crystal	system	functional	distance from the Ta centre to the nearest ligand F atom [Å]	longest center-to-ligand Ta–F distance [Å]	d(Ta–N) [Å]	smallest F–Ta–F bond angle [°]	max. bond angle F-Ta-F [°]	smallest F–Ta–N valence angle [°]
gaseous TaF4(NiPr2)	name: (diisopropylamido)tetrafluorotantalum	ωB97X-D3(BJ)	1.885	1.895	1.914	85	159	100